DFT results

| Compound | Case | Method | Remark | Out-of-plane electric field in the film (negative if it opposes the polarization) [MV/cm] |
|---|---|---|---|---|
| wurtzite AlN(0001) thin film sandwiched between VN(001) electrodes under short-circuit conditions | 8 cation planes thick, rock-salt VN strained to fit the film, abrupt single-domain model | PBEsol on r2SCAN+rVV10 geometries | not checked against measurements; the electrode is strained by up to 7.3%; an electrode reconstructed; sensitive to spin | 0.7 |